1. SiO2/Si(110), Si atom (bonded to 4 O at 1.58 to 1.74 Å; 2.3 Å from the defect's centre; 2.4 Å into the amorphous SiO2 from the interface) at interstitial H (charge +1; 1.3 Å into the amorphous SiO2 from the interface) in a stack: r²SCAN ΔSCF on HSE06 geometries (remark: atoms' shifts narrowly missed their lab check; one small model of the interface; the frozen core made Si's shifts 12% too large in test molecules) core-level Si 2p binding-energy shift (relative to the same atom without the defect) 1.26 eV